First-principles data

* Pt in place of Ni at the interface of NiSi(010) on Si(001), 1.69×10¹⁴ per cm²: r2SCAN (remark: an idealized interface; this method failed its lab check) relative energy E$_{rel}$ on an interior Si lattice site (main interface site taken as zero) 1.96 eV, dopant energy on the Ni lattice site in the second NiSi atomic layer from the interface, relative to the primary interface site 0.00 eV, energy relative to the main interface site (Ni site, third atomic layer of NiSi) 0.53 eV, dopant energy on the Ni sublattice deep inside NiSi, relative to the primary interface site 0.53 eV
* Sn impurity on a mixed (Ge,Si) site at the interface between Ti$_{5}$Si$_{3}$(0001) and Si$_{0.5}$Ge$_{0.5}$(111), 1.88×10¹⁴ atoms/cm²: HSE06 (remark: another sort of site lies lower; the contact is strongly strained; an idealized interface; the same calculation in r2SCAN failed its lab check) dopant energy on the Si sublattice deep inside Si$_{0.5}$Ge$_{0.5}$, relative to the primary interface site 0.67 eV, energy relative to the main interface site (Si site, third atomic layer of Si$_{0.5}$Ge$_{0.5}$) 0.43 eV, dopant energy on the Si lattice site in the second Si$_{0.5}$Ge$_{0.5}$ atomic layer from the interface, relative to the primary interface site 0.00 eV, dopant energy on the Si sublattice deep inside Ti$_{5}$Si$_{3}$, relative to the primary interface site 0.86 eV
* Sb replacing Ge or Si at the interface of SiO$_{2}$ grown on Si$_{0.5}$Ge$_{0.5}$(001), 1.62×10¹⁴ atoms/cm²: r2SCAN (remark: a nearly equal site gives another shift; energies inside the oxide are probably several eV too high; an idealized interface; this method failed its lab check) dopant energy on the Si sublattice deep inside Si$_{0.5}$Ge$_{0.5}$, relative to the primary interface site -0.08 eV, dopant energy on the Ge sublattice deep inside Si$_{0.5}$Ge$_{0.5}$, relative to the primary interface site -0.12 eV, substitutional impurity energy on the silicon site in the sixth atomic plane of Si$_{0.5}$Ge$_{0.5}$, referenced to the principal interface site -0.03 eV, energy relative to the main interface site (Si site, third atomic layer of Si$_{0.5}$Ge$_{0.5}$) 0.07 eV, energy relative to the main interface site (Ge site, third atomic layer of Si$_{0.5}$Ge$_{0.5}$) 0.00 eV, dopant energy on the Si lattice site in the second Si$_{0.5}$Ge$_{0.5}$ atomic layer from the interface, relative to the primary interface site 0.07 eV
* Sn substituting for Ge at the TiGe$_{2}$(010)/Ge(001) interface, 1.24×10¹⁴ atoms/cm²: r2SCAN (remark: the contact is strongly strained; an idealized interface; this method failed its lab check) relative energy E$_{rel}$ on an interior Ge lattice site (main interface site taken as zero) 0.35 eV, relative energy (Ge site in the 7th atomic layer of Ge vs. main interface site) 0.34 eV, site energy when replacing a host atom in the third germanium atomic layer, with the main interface site taken as zero 0.15 eV, energy at the substitutional site in the second Ge atomic layer relative to the main interface site 0.03 eV, energy difference ΔE for Ge-site substitution in the first Ge atomic layer, measured from the main interface site 0.00 eV, dopant energy on the Ge sublattice deep inside TiGe$_{2}$, relative to the primary interface site 0.40 eV
* Al in place of Ge or Si at the interface of Si0.75Ge0.25 on Si(110), 1.19×10¹⁴ per cm²: r2SCAN (remark: the alloy is an ordered stand-in) dopant energy on the Si lattice site in the second Si$_{0.75}$Ge$_{0.25}$ atomic layer from the interface, relative to the primary interface site 0.00 eV, dopant energy on the Ge sublattice deep inside Si$_{0.75}$Ge$_{0.25}$, relative to the primary interface site 0.01 eV, dopant energy on the Si sublattice deep inside Si$_{0.75}$Ge$_{0.25}$, relative to the primary interface site -0.02 eV
* In$_{0.5}$Al$_{0.5}$As/In$_{0.5}$Ga$_{0.5}$As(001) heterostructure with an interfacial As atom replaced by N, 1.44×10¹⁴ atoms/cm²: r2SCAN dopant energy on the As sublattice deep inside In$_{0.5}$Ga$_{0.5}$As, relative to the primary interface site 0.67 eV, relative energy ΔE (substituting for As in In$_{0.5}$Ga$_{0.5}$As atomic layer 7, main interface site = 0) 0.67 eV, energy relative to the main interface site (As site, third atomic layer of In$_{0.5}$Ga$_{0.5}$As) 0.68 eV, energy of the As-site substitutional defect in the first atomic layer on the In$_{0.5}$Ga$_{0.5}$As side, relative to the primary interface site 0.34 eV, dopant energy on the As lattice site in the second In$_{0.5}$Al$_{0.5}$As atomic layer from the interface, relative to the primary interface site 0.00 eV, dopant energy on the As sublattice deep inside In$_{0.5}$Al$_{0.5}$As, relative to the primary interface site 0.02 eV
* P in place of As at the interface of Al0.25Ga0.75As on GaAs(001), 1.56×10¹⁴ per cm²: r2SCAN dopant energy on the As sublattice deep inside GaAs, relative to the primary interface site 0.03 eV, energy on the As site in the eighth atomic layer of GaAs relative to the main interface site 0.03 eV, total energy with the impurity replacing As in the fourth atomic layer of GaAs minus that with it at the main interface site 0.03 eV, dopant energy on the As lattice site in the second GaAs atomic layer from the interface, relative to the primary interface site 0.03 eV, energy of the As-site substitutional defect in the first atomic layer on the Al$_{0.25}$Ga$_{0.75}$As side, relative to the primary interface site 0.00 eV, dopant energy on the As sublattice deep inside Al$_{0.25}$Ga$_{0.75}$As, relative to the primary interface site 0.00 eV
* substitutional In at the SiO$_{2}$/Si(001) interface, Si site, rough interface model, 1.69×10¹⁴ atoms/cm²: r2SCAN (remark: energies inside the insulator are largely the cost of charging the slab; an idealized interface; this method failed its lab check) relative energy E$_{rel}$ on an interior Si lattice site (main interface site taken as zero) 0.42 eV, energy change on moving the solute from the main interface site to a substitutional site in the 6th Si atomic layer 0.39 eV, site energy when replacing a host atom in the third silicon atomic layer, with the main interface site taken as zero 0.00 eV, energy difference ΔE for Si-site substitution in the first Si atomic layer, measured from the main interface site 0.57 eV, energy at the substitutional site in the second Si atomic layer relative to the main interface site 0.18 eV, dopant energy on the Si sublattice deep inside SiO$_{2}$, relative to the primary interface site 6.17 eV
* interfacial Fe interstitial in the graded model of SiO$_{2}$ on Si(110), 1.59×10¹⁴ atoms/cm²: r2SCAN (remark: energies inside the insulator are largely the cost of charging the slab; an idealized interface; this method failed its lab check) E$_{rel}$ of an interstitial in bulk Si vs. the main interface site -0.02 eV, E(interstitial at interface) − E(main interface site) 0.00 eV, dopant energy on the O sublattice deep inside SiO$_{2}$, relative to the primary interface site 2.18 eV, energy of an interstitial in SiO$_{2}$ away from the interface, relative to the main interface site 2.95 eV
* P substituting for Si at the PtSi(110)/Si(111) interface, 1.3×10¹⁴ atoms/cm²: HSE06 (remark: an idealized interface; the same calculation in r2SCAN failed its lab check) relative energy E$_{rel}$ on an interior Si lattice site (main interface site taken as zero) 0.61 eV, site energy when replacing a host atom in the third silicon atomic layer, with the main interface site taken as zero 0.30 eV, energy difference ΔE for Si-site substitution in the first Si atomic layer, measured from the main interface site 0.00 eV, E(interstitial at interface) − E(main interface site) -0.11 eV, dopant energy on the Si sublattice deep inside PtSi, relative to the primary interface site 1.23 eV
* chlorine interstitial defect at the interface formed by GaAs on the (110) face of germanium, 1.46×10¹⁴ atoms/cm²: r2SCAN E$_{rel}$ of an interstitial in bulk Ge vs. the main interface site 0.39 eV, relative energy E$_{rel}$ on an interior Ge lattice site (main interface site taken as zero) 0.51 eV, energy difference ΔE for Ge-site substitution in the first Ge atomic layer, measured from the main interface site 0.04 eV, E(interstitial at interface) − E(main interface site) 0.00 eV
* In impurity on a mixed (Ge,Si) site at the interface between NiSi$_{0.5}$Ge$_{0.5}$(010) and Si$_{0.5}$Ge$_{0.5}$(001), 1.62×10¹⁴ atoms/cm²: r2SCAN (remark: an idealized interface; this method failed its lab check) dopant energy on the Ge lattice site in the second NiSi$_{0.5}$Ge$_{0.5}$ atomic layer from the interface, relative to the primary interface site 0.50 eV, energy relative to the main interface site (Ge site, third atomic layer of NiSi$_{0.5}$Ge$_{0.5}$) 0.00 eV, dopant energy on the Ge sublattice deep inside NiSi$_{0.5}$Ge$_{0.5}$, relative to the primary interface site 0.18 eV